crystal  system  theory  remark  E_slab+ads − E_slab − E_ads,free [eV]
F2 on the (101) surface of α-cristobalite SiO2 carrying 4.9 Si–CH3 groups per nm²  coverage 0.61 per nm², intact  r²SCAN+rVV10  not checked against measurements; at best metastable, as a reacted form is lower in r2SCAN+rVV10  -0.21